Crystal, Symmetry, Case, Method, Binding energy with respect to the top of the valence band [eV]
AlInSb₂, No. 122, In 3d5/2 XPS peak, DFT-HSE06, 441.40